the reactant complex of the gas-phase protolysis Sn(N(CH3)2)4 + CH3OH → Sn(N(CH3)2)3(CH3O) + HN(CH3)2, singlet by ωB97X-D3(BJ) → r(Sn–N) of the scissile bond 2.04 Å, Sn-N Mayer bond order (bond broken by the reaction) 0.76, r(H–O) of the scissile bond 0.98 Å, H-O Mayer bond order (bond broken by the reaction) 0.92, r(Sn–O) for the bond made in the reaction 3.97 Å, Sn–O Mayer BO (bond made in the reaction) 0.00
SnCl4 + Al(N(CH3)2)3 → Sn(N(CH3)2)Cl3 + Al(N(CH3)2)2Cl (ligand exchange, gas phase) by ωB97X-D3(BJ) → d(Sn–N) of the new bond in the first product 1.98 Å, Sn-N Mayer BO (bond formed, product 1) 0.97, net atomic charge of Sn in the first product by Hirshfeld partitioning 0.58 e, length of the newly formed Al–Cl bond in the second product 2.10 Å, Mayer bond index for the Al-Cl bond formed in the second product 1.13, Hirshfeld atomic charge of Al in the second reaction product 0.57 e